{"compound": "Si₂N₂O", "space_group": "#36", "system": "oxygen–silicon divacancy, charge state -3, total spin 1/2, approximate point group C1", "method": "PBEsol on HSE06 geometries", "summed spin population Σρ(N) [electrons]": 0.28, "summed spin population Σρ(O) [electrons]": 0.03, "summed spin population Σρ(Si) [electrons]": 0.69}
{"compound": "β-Si₃N₄", "system": "interstitial tantalum atom, +3 charge state, S = 1, near-S₆ symmetry", "method": "DD-PBE0 on HSE06 geometries", "summed spin population Σρ(N) [electrons]": 0.30, "summed spin population Σρ(Si) [electrons]": 0.15, "summed spin population Σρ(Ta) [electrons]": 1.55}